- LiPO3 (space group Pbcm), orbitals: Li O P: r2SCAN+D4 Li s-projected share of the lowest unoccupied states of the isolated monolayer 46 %, O s-projected share of the lowest unoccupied states of the isolated monolayer 27 %, relative O-p weight at the conduction band edge of the isolated layer 4 %, P s-projected share of the lowest unoccupied states of the isolated monolayer 12 %, relative P-p weight at the conduction band edge of the isolated layer 4 %